- F-terminated m-HfO2(-111) (18.3 F nm⁻²), surface Hf atom (bonded to 4 F and 4 O; 2.2 Å below the adsorbate-free surface's top heavy atom; one of 2 alike) beside intact adsorbed acetone, adsorbate coverage of 0.76 per nm²: PBEsol ΔSCF on r2SCAN+rVV10 geometries (remark: its lab check passed, but had no case like this; the surface is metastable, as it has a lower form; a bond of the surface opens; less sure for a transition metal in a compound) core-level Hf 4f7/2 binding-energy shift (relative to the substrate's own line) 0.86 eV